* a free-standing (010) film of 6 cation layers cut from polar orthorhombic (Pca21) ZrO2, polar axis c, 2×1 cell, bare, doped with 2 Al for Zr and 1 O vacancy per 54 Å² cell, dopants in the second cation layer: one-shot HSE06 on r2SCAN+rVV10 orbitals and geometries (remark: the same calculation in r2SCAN+rVV10 missed its lab check; the doped film is only metastable with the dopants in the middle; includes a rearrangement of a face with the dopants in the middle) segregation energy E_seg relative to the slab centre (negative = favourable) -0.076 eV per Al